Computed values

* reaction Ti(CH3)2Cp2* → Ti(cyclo[CCHCHCHCH])(CH3)2(Cp)* + H* on Si-terminated C54-TiSi2(111) precovered with 8.8 Cl per nm², A = 1.82 nm²: RPBE//rev-vdW-DF2 (remark: the barrier may be far too high, as the path may not begin at the reactant's lowest pose; the surface itself rearranges; counts from the reactant's rearranged layer; the top may be too high, as its layer is in a higher form than the reactant's; may include a further rebuilding of the surface) TS energy vs. gas-phase reactant 3.97 eV